DFT results

| crystal | symmetry | system | method | remark | result |
|---|---|---|---|---|---|
| monoclinic ZrO2 | P21/c | Cl on O's site next to Sc on Zr's site, charge +1, spin 1/2, on the O site with 3 Zr at a mean 2.09 Å, about C1 symmetry, nucleus: Zr with 7 O at 2.06 to 2.26 Å, 2.26 Å from the atom with the most spin | r2SCAN on HSE06 geometries | this charge is never the stable one; the isotropic part is numerically unsure by about 3 MHz; the isotropic part lacks core polarization; in a test radical the isotropic part was over 25% off the all-electron value | isotropic ⁹¹Zr HFCC 7.16 MHz |
| Si(110), with one H on each top Si atom, then modified (added HF: 4.8 per nm²) | - | recoil ejection of F from the surface, kick along the outward normal to the F atom, which has 1 F-Si bond to the surface and is outermost, 1.25 nm² cell at 0 K | r2SCAN+rVV10 on r2SCAN geometries | the same calculation in r2SCAN missed its lab check on differences between elements' cohesive energies | rigid dissociation energy for loss of neutral F (no atoms relaxed) 6.74 eV |
| N_3≡As configuration, As substituting for the dangling-bond Si, near the interface of Si3N4 on the polar GaN faces | - | Si3N4/GaN interface #2 (N-polar, (000-1)), 1.0 Å on the amorphous Si3N4 side | HSE06 | one site in one model; shallow levels aren't counted; includes a wider rearrangement of the stack | equilibrium trap charge state with the Fermi level at E_v of GaN 1 e; q (E_F at GaN CBM) 0.00 e |
| amorphous SiO2 with an amorphous ZrO2 overlayer | - | O atom (bonded to 3 Zr at 2.00 to 2.24 Å; 3.5 Å from the defect's centre; 4.4 Å into the amorphous ZrO2 from the interface) at interstitial H (charge -1; 3.1 Å into the amorphous ZrO2 from the interface) in a stack | PBEsol ΔSCF on HSE06 geometries | atoms' shifts narrowly missed their lab check; one small model of the interface | O 1s BE shift vs. the same atom without the defect -0.09 eV; ΔE_B^initial(O 1s) vs. the same atom without the defect -0.11 eV; ΔE_B^final(O 1s), screening term only, vs. the same atom without the defect 0.02 eV |
| reaction Ru(cymene)(tmm)* + O* → Ru(CH2C(CH)CH2)(cymene)* + OH* on Ru(0001) precovered with 5.0 O per nm² | - | 1.59 nm² cell, cymene: p-cymene, tmm: trimethylenemethane | harmonic transition-state theory on optB88-vdW//rev-vdW-DF2 | the same calculation in rev-vdW-DF2 missed its lab check on clean surfaces' barriers; may be too fast, as any rise to the separated fragments isn't counted | log₁₀(k_1/s⁻¹), forward step, per site with θ = 1 for each adsorbed reactant, T = 200 °C 4.9; log₁₀(k_1/s⁻¹), forward step, per site with θ = 1 for each adsorbed reactant, T = 300 °C 6.5; log₁₀(k_1/s⁻¹), forward step, per site with θ = 1 for each adsorbed reactant, T = 400 °C 7.6 |
| alpha-alumina | R-3c | La incorporated on the Al sublattice adjacent to Ga incorporated on the Al sublattice, charge -1, spin 1/2, about C1 symmetry, nucleus: Ga with 5 O at 1.98 to 2.26 Å, part of the defect and with the most spin | DD-PBE0 on HSE06 geometries | this charge is never the stable one; the isotropic part lacks core polarization | gallium-69 contact hyperfine constant 8851 MHz; axial hyperfine coupling constant b of ⁶⁹Ga (with A∥ = a + 2b) 11.8 MHz |
| ferroelectric orthorhombic hafnium oxide | - | Zr incorporated on the Hf sublattice adjacent to C incorporated on the O sublattice, charge +1, spin 1/2, on the O site with 4 Hf at a mean 2.18 Å, about C1 symmetry, nucleus: Zr with 7 O at 1.97 to 2.80 Å and 1 C at 2.25 Å, part of the defect, 2.25 Å from the atom with the most spin | HSE06 | the isotropic part is numerically unsure by about 3 MHz; the electron may be partly the host's own; the isotropic part lacks core polarization | zirconium-91 principal hyperfine coupling (smallest in magnitude) 5.62 MHz; intermediate-magnitude principal value of the ⁹¹Zr hyperfine tensor 6.80 MHz; largest-magnitude principal value of the ⁹¹Zr hyperfine tensor 7.32 MHz |
| Zn-O cleavage step in wet etching of In, Ga, Zn or Sn oxide (e.g. IGZO or ITO) with aqueous HF (cluster model Zn(OH)(H2O)2-OGa(OH)2(H2O)) | - | 1 M etchant, 3 more waters treated explicitly, bond from the metal to the incoming group forms first | ωB97M-V/SMD//B3LYP-D4 | this method missed its lab check; includes the metal's uptake of water; the metal may hold too few waters; forms with a further bridge, which can be much lower, were left out | G_rel of the reactant complex (RC) at 25 °C, with the infinitely separated reactants set to zero -42.5 kJ mol⁻¹; Gibbs free energy of the first transition state (Zn-F bond formation) relative to the separated reactants at 25 °C -18.9 kJ mol⁻¹; relative free energy of the pre-cleavage intermediate carrying a new non-aqua ligand on the metal (25 °C, sum of isolated reactants set to zero) -40.2 kJ mol⁻¹; Gibbs free energy change ΔG on going from the separated reactants to the second TS (Zn–O scission) at 25 °C -12.0 kJ mol⁻¹; Gibbs energy ΔG of the post-reactive complex relative to the reactants at infinite separation (25 °C) -32.9 kJ mol⁻¹ |
| nickel monosilicide | Pnma | Br bound to the Ni vacancy, 5 Ni and 3 Si around Br, with one Si hop giving V_Si + Si_Ni | r2SCAN | rough, from a coarse k-mesh | relaxation volume 16.2 Å^3 |
| amorphous In-Ga-Zn oxide (In:Ga:Zn = 3:1:2) | - | O atom (bonded to 1 In and 2 Ga; 2.69 Å from the defect) at an O vacancy holding one H (charge -1; as H on metal; the missing O was bonded to 1 In and 2 Zn; nearest metals Zn at 1.8 Å, In at 1.9 Å, Zn at 1.9 Å, In at 3.1 Å and Ga at 3.5 Å) | r2SCAN | not checked against measurements; a learned potential made the glass; it may ionize in a larger cell; metals trap two of the electrons, and in HSE06 such forms are almost never as stable as charge +1; without the cell's charged background, about 0.2 eV higher per unit of positive charge; with the core hole its sign may differ | initial-state oxygen 1s core-electron binding energy minus its mean value in the film without defects -0.06 eV; initial-state O 1s core-level binding energy shift relative to the same atom in the defect-free structure -0.21 eV |
| Sb_Ti defect at a depth of 1.3 Å in Si-terminated C49-TiSi2(021) | - | a < c < b, Sb relaxes away from the substitutional site | rev-vdW-DF2 | the real surface would probably be partly covered by its own adatoms | z(Sb) − z(top atoms of clean surface) 0.88 Å; off-centre displacement of the antimony atom 2.18 Å; nearest-neighbor Sb–Si distance 2.65 Å; Sb Bader charge 0.12 e; largest atomic displacement in the host lattice 0.26 Å |
| amorphous In-Zn-O with In:Zn = 1:2 | - | O atom (bonded to 1 In and 3 Zn; 3.42 Å from the defect) at an O vacancy (charge 0; the missing O was bonded to 2 In and 2 Zn; nearest metals Zn at 2.1 Å, Zn at 2.2 Å, In at 2.3 Å, In at 2.6 Å and Zn at 3.3 Å) | r2SCAN | such values missed their lab check; a learned potential made the glass | ¹⁷O quadrupole coupling C_Q (eQV_zz/h) 1.58 MHz; asymmetry parameter η of the electric field gradient tensor 0.72 |
| gaseous SeMe(tBu) | - | name: (tert-butyl)(methyl)selenium | B2GP-PLYP-D3(BJ)//ωB97X-D3(BJ) | - | IP_vert 8.00 eV |
| wurtzite aluminum nitride | P6_3mc | Ti incorporated on the Al sublattice adjacent to S incorporated on the N sublattice, charge 0, spin 1, about C3v symmetry, nucleus: N with 4 Al at 1.93 to 1.94 Å and 1 Ti at 2.42 Å, 2.42 Å from the atom with the most spin | HSE06 | - | isotropic part of the nitrogen-14 hyperfine tensor -1.07 MHz; axial part b of the ¹⁴N hyperfine interaction (A∥ = a_iso + 2b) -0.38 MHz; ¹⁴N nuclear quadrupole coupling constant 0.53 MHz; η_Q 0.00; net spin within the atom's Voronoi cell 0.040 electrons; local s-channel spin population (PAW-sphere projection) -0.001 electrons |
| Ru2Al3 | I4/mmm | P bound to the Al vacancy, lowest-energy V_Al site, P coordination: 5 Ru + 5 Al, incl. E_f(V_Al), μ_P from P2(g), μ_Al from pure Al | r2SCAN | not checked against measurements | solution energy without ZPE correction -1.05 eV; ZPE-corrected solution energy -1.02 eV |
| wurtzite gallium nitride | - | Li in an interstitial position adjacent to As incorporated on the N sublattice, energetically preferred configuration in each charge state | r2SCAN | the pair may not be bound; not checked against measurements | minimum principal component of the elastic dipole tensor, charge state +2, Fermi level at the valence band maximum (positive for expansion) 25.7 eV; P_2 (principal elastic dipole components ordered P_1 ≤ P_2 ≤ P_3, positive = expansive), q = +2, E_F = E_VBM 27.1 eV; largest elastic dipole eigenvalue at charge +2, Fermi energy at the valence-band maximum (positive if the lattice expands) 30.9 eV |
| layered hexagonal phase of AlN containing strontium at 8.33% and zirconium at 8.33% of the cation sites, constrained to stay flat | - | zero stress, one Al40Sr4Zr4N48 special quasirandom structure (SQS) | LDA | not checked against measurements | energy difference from the wurtzite phase, E − E_wurtzite 216.5 meV per formula unit |
| aqueous H2O2/NH3 oxidation of the corner Si(OH)-Si bond on an H-terminated Si10 cage representing Si(111) | - | 3 more explicit waters, c(etchant) = 1 mol/L, etchant preassembled, oxidation in multiple steps | ωB97M-V/SMD//B3LYP-D4 | this method missed its lab check; rough, as its top isn't a saddle | gas-phase electronic energy term in the Gibbs free energy barrier ΔG‡ at 25 °C 28.0 kJ mol⁻¹; continuum solvation contribution to the Gibbs energy of activation at 25 °C -31.5 kJ mol⁻¹; ZPE correction to the activation free energy at 25 °C 5.8 kJ mol⁻¹; thermal contribution to the activation enthalpy (excluding zero-point energy) at 25 °C 1.4 kJ mol⁻¹; -TΔS term in the Gibbs free energy barrier at 25 °C 55.6 kJ mol⁻¹ |
| initially adsorbate-free p(2×2) buckled-dimer Si0.5Ge0.5(100), bearing 6.5 adsorbed HF per nm² | - | removal of one surface atom as SiF4(g), surface area of 1.23 nm² per cell | HSE06//r2SCAN+rVV10 | not checked against measurements; a rebuilt layer, which a real surface needn't reach; an upper bound; one random arrangement of the alloy | E_removal (easiest site found, any ligands from the surface) 2.00 eV |
| zincblende gallium antimonide | F-43m | Cr incorporated on the Ga sublattice, overall spin moment 3 μB when the defect charge is 0, 4 μB when it is -1 | r2SCAN | may be a broken-symmetry spin state; such barriers missed their lab check, and real ones can be far lower | non-radiative electron-capture barrier by Marcus theory, starting from charge state 0 0.02 eV; Marcus barrier for hole capture in charge state -1 0.19 eV |
| copper | Fm-3m | substitutional-interstitial Ir-N pair (Ir on the Cu site), supercell of 108 sites, pair distance 3.16 Å, 3 shared host neighbours, N with 6 neighbouring Cu | RPBE on rescaled r2SCAN geometries | not checked against measurements | E_b (positive if bound) -0.140 eV |
| MFM capacitor at V = 0 (film: Pca21 ZrO2 (001), both electrodes: TiN (111) with Ti termination) | - | 8 cation planes thick, rock-salt TiN strained to fit the film, abrupt single-domain model, polarization counted from cubic fluorite, with 1 O added for each outermost cation at its top interface, polarized away from the top interface | TASK on r2SCAN+rVV10 geometries | not checked against measurements; a band edge is near the Fermi level in r2SCAN+rVV10, so carriers may spill into the film in the reference capacitor; electrons in the film probably pin an interface's barrier in the reference capacitor | change in the top electron barrier on going from the stoichiometric to the off-stoichiometric interface 0.59 eV |
| a-In–Ga–Zn–O with cation ratio In:Ga:Zn = 2:1:3 | - | In atom (neighbours O at 2.11, 2.13, 2.18, 2.22, 2.27 and 2.36 Å; nearest metal In at 3.07 Å; 4.39 Å from the defect) at an O vacancy with one H 2.1 Å away (charge 0; as H on metal; the missing O was bonded to 2 In, 1 Ga and 1 Zn; the metals nearest to the vacant site are In at 1.7 Å, In at 1.8 Å, Ga at 2.5 Å, Zn at 2.6 Å and Zn at 3.2 Å) | r2SCAN | a learned potential made the glass; this form is never the stable one in HSE06 | l = 0 component of the spin population in the atom's PAW augmentation sphere -0.001 electrons; p-projected spin density integrated over the atomic PAW sphere -0.001 electrons; d contribution to the atomic spin moment inside the PAW sphere 0.000 electrons |
| β-gallium oxide | - | Mg incorporated on the Ga sublattice adjacent to Mg incorporated on the Ga sublattice, charge 0, spin 1, on the Ga site with 4 O at a mean 1.84 Å and the Ga site with 6 O at a mean 2.00 Å, about C1 symmetry, nucleus: O with 3 Ga at 1.87 to 2.02 Å, 3.96 Å from the atom with the most spin | r2SCAN on HSE06 geometries | - | C_Q(¹⁷O) 0.68 MHz; net spin within the atom's Voronoi cell 0.266 electrons |
| YAG (YAG) | - | Nb incorporated on the Al sublattice, Wyckoff 16a site, 6-fold coordinated by O, mean neighbour distance 1.92 Å | r2SCAN with HSE06 band edges | such peaks were too low in GaN | luminescence band maximum for radiative capture of a hole by the defect with charge +1 2.77 eV |
| SiH2Cl2 adsorbed on fluorinated bixbyite In2O3(111), with 10.1 F per nm² | - | coverage 0.56 per nm², intact | r2SCAN+rVV10 | not checked against measurements; one of several forms of this termination; at best metastable, as a reacted form is lower in r2SCAN+rVV10 | adsorption energy E_ads (negative = exothermic) -0.75 eV |
| silicon (amorphous, hydrogenated, 10 at.% H, cell formula H12Si108) | - | reaction Si-H + HBr → Si-Br + H2 of one molecule with one Si-H bond, at one 1.5 Å bond picked as typical, with the attacked Si bonded to H at 1.50, Si at 2.33, Si at 2.35 and Si at 2.48 Å, and the leaving H to 1 Si, in the product | r2SCAN+rVV10 | a learned potential made the glass | Si–Br distance (attacked atom to the molecule's Br) 2.27 Å |
| an O vacancy with added N near the interface of monoclinic HfO2(001) on amorphous SiO2 | - | 0.7 Å into the monoclinic HfO2 from interface 1 | HSE06 | one site in one model | net spin moment, q = -1 0.00 μ_B; nearest-neighbour distance of the N atom (N–Si), q = -1 1.742 Å; atomic charge of N in the intrinsic atomic orbital basis, charge state -1 -0.99 e |
| (101)-oriented α-cristobalite SiO2 with 4.9 single surface silanol groups per square nanometer | - | etch step (*O)3SiF + Cl2(g) → (*O)2SiClF + *OCl (Cl2 breaking the Si-O back bond), simulation cell of 1.63 nm² | HSE06-D3(BJ)//r2SCAN+rVV10 | not checked against measurements | pre-reaction adsorption energy (negative = favorable) -0.35 eV; ΔE (separated reactants → product) 1.94 eV; reaction energy at the most favourable site found (product relative to separated reactants) 1.82 eV |
| Co(Me-amd)2 adsorbed on Si-terminated CoSi2(111) precovered with 2.7 N(CH3)2 per nm² | - | 1.49 nm² cell, Me-amd: N,N'-dimethylacetamidinate | r2SCAN+rVV10//rev-vdW-DF2 | the same calculation in rev-vdW-DF2 missed its lab check on clean surfaces; an adsorbed state may be short-lived; may be bound too weakly, as this method favours another spin | E_ads (negative if bound) -3.11 eV; change in adsorption energy relative to the clean surface (positive = weaker binding) 1.10 eV |
| wurtzite BeO alloyed with Zn at 8.33% of the cation sites | - | stress-free, single Be44Zn4O48 special quasirandom structure, lowest-barrier path found without constraints for polarization reversal in 48 formula units | PBEsol | not checked against measurements | ferroelectric switching barrier 52.3 meV per formula unit |
| Si-rich a-SiN:H (13% H) containing one added Rh atom | - | charge state q = +3, lowest-energy site per supercell, averaged over supercells | r2SCAN | this method missed its lab check; the glass is a bond-switching model | first-neighbour distance of the Rh atom 1.81 Å |